{"compound": "As4BrKO6", "space_group": "P6/mmm", "system": "neutral As vacancy defect (Vac_As), supercell size: 36 atoms", "method": "BLYP+D3", "remark": "doubtful: the moment doesn't fit the electron count, so bands are partly filled on this k-mesh", "theoretical largest gap near EF [eV]": 2.763, "theoretical E_gap (HOMO-LUMO) [eV]": 0.000}